MS0 run on Ta-W-Ti compound Ta4W2Ti3 [#164] finished: density of states within about 0.2 eV of the Fermi level = 1.404 states/eV per atom
PET-MAD-S 1.6 (machine-learned potential) run on Zr3ScV4Ge4 [I4mm] (remark: without LO-TO splitting) finished: highest zone-center phonon frequency = 295 cm⁻¹